First-principles data

compound; symmetry; method; calculated E_g^dir [eV]; calculated E_g (with SOC) [eV]; calculated direct band gap with SOC [eV]
Na4Sn3S8; C2/c; HSE06; 2.80; 2.69; 2.80